Simulation summary

formula	symmetry	functional	bulk modulus [GPa]
monoclinic NiPdCo6	Pm, No. 6	PET-OMat-S (machine-learned potential)	166
rhombohedral Ru4GeSi3	R3, No. 146	PET-OMat-S (machine-learned potential)	187
trigonal Mg2CaN2	P-3m1, No. 164	PET-OMAD-S (machine-learned potential)	109
cubic Hf2Co	Fm-3m, No. 225	SevenNet-0 (machine-learned potential)	132